Crystal, Space group, Method, Result, experiment
thallium gold sulfide Tl₂Au₄S₃, "Pmmn, No. 59", HSE06, computed band gap 1.68 eV, Tl2Au4S3 (phase not stated): band gap = 1.63 eV (direct)
lithium metavanadate(010), "P2₁/c, No. 14", r2SCAN, surface energy 0.47 J/m2, -